orthorhombic C2LaRu (#38) by r²SCAN => formation energy -0.25 eV per atom
C14H11Cl2NO (P-1) by r2SCAN+rVV10 => formation energy -0.10 eV per atom
triclinic C10H12N4O2SZn (#2) by r2SCAN+rVV10 => formation energy -0.23 eV per atom
Rb2YUS4 (P2/m) by r2SCAN+rVV10 => formation energy -1.96 eV per atom
tetragonal Ba2Cu3PdSn4 (#115) by r²SCAN => formation energy -0.44 eV per atom
CoScF5 (C2/c) by r2SCAN+U => formation energy -3.37 eV per atom
triclinic BiO5SrV (#2) by r²SCAN => formation energy -2.53 eV per atom
Ti4N (Cmmm) by r²SCAN => formation energy -0.84 eV per atom
monoclinic AgTe3Ti (#11) by r2SCAN+rVV10 => formation energy -0.44 eV per atom
rhombohedral Ga4IrRh2Y (#166) by r²SCAN => formation energy -0.70 eV per atom
orthorhombic Ni2P3V (#26) by r²SCAN => formation energy -0.59 eV per atom
monoclinic I2MoO (#12) by r2SCAN+U+rVV10 => formation energy -0.86 eV per atom
orthorhombic AsPd3Sb2Sr2 (#71) by r²SCAN => formation energy -0.92 eV per atom
orthorhombic Ag2Cl5Sc (#63) by r2SCAN+rVV10 => formation energy -1.51 eV per atom
monoclinic Br6GaRb2Y (#14) by r2SCAN+rVV10 => formation energy -1.78 eV per atom
trigonal Ag6F8Pd (#162) by r²SCAN => formation energy -1.17 eV per atom
rhombohedral Au4CaMgY2 (#166) by r²SCAN => formation energy -0.83 eV per atom
CuHgZnF6 (C2/c) by r2SCAN+U => formation energy -2.01 eV per atom
monoclinic AgCuF6Ga (#15) by r2SCAN+U => formation energy -2.17 eV per atom
monoclinic Ca3Gd2O14Sb3 (#12) by r²SCAN => formation energy -2.59 eV per atom
orthorhombic Co6Zn6Zr (#71) by r²SCAN => formation energy -0.12 eV per atom
rhombohedral GaLaPo2 (#166) by r2SCAN+rVV10 => formation energy -0.90 eV per atom
monoclinic In2N3Sr10 (#12) by r2SCAN+rVV10 => formation energy -0.58 eV per atom
Sc6GeP2S3 (C2/m) by r²SCAN => formation energy -1.82 eV per atom
hexagonal Nb2PtV3 (#194) by r²SCAN => formation energy -0.35 eV per atom
rhombohedral Bi2CdHfO6 (#146) by r²SCAN => formation energy -1.99 eV per atom
tetragonal Ag4LaZn2 (#139) by r²SCAN => formation energy -0.20 eV per atom
UNpNiOs (F-43m) by r²SCAN => formation energy -0.28 eV per atom
tetragonal AgBaSe4Te2 (#121) by r2SCAN+rVV10 => formation energy -0.62 eV per atom
KClF (I4/mmm) by r²SCAN => formation energy -2.02 eV per atom
tetragonal AgCu3Zr8 (#123) by r²SCAN => formation energy -0.12 eV per atom
ScNiPtAl (F-43m) by r²SCAN => formation energy -0.93 eV per atom